First-principles data

An N atom (bonded to 4 Ta at 2.06 to 2.20 Å; in the electrode's outer plane) in a stack of monoclinic HfO2(001) between TaN(001) electrodes was studied in r2SCAN meta-GGA (remark: one small model of the interface; the stack has a lower, rebuilt form), where its q_Bader(N) in the ground state equals -1.65 e.